DFT results

With HISS, we obtain for interstitial carbon close to the interface of SiO2 with the (1-100) face of 4H-SiC (located 1.1 Å inside the amorphous SiO2 layer from interface 1, coordinated by 1 C + 1 O at charge +2 and by 1 O at charge -2) (remark: one site in one model; includes a wider rearrangement of the stack; its rebonding leaves an atom further out short of a bond; the same calculation in HSE06 missed its lab check) a (+1/0) charge transition level above the VBM of 4H-SiC of 1.94 eV and a (0/-1) charge transition level above the VBM of 4H-SiC of 3.05 eV. With HISS, we obtain for substitutional Si on the C site near the Al2O3/4H-SiC(0001) interface (Al2O3 on C-face 4H-SiC(000-1), interface 2, 5.8 Å deep in the 4H-SiC, site with 4 Si neighbours) (remark: one site in one model; the same calculation in HSE06 missed its lab check) a (+1/0) charge transition level above the VBM of 4H-SiC of 0.47 eV.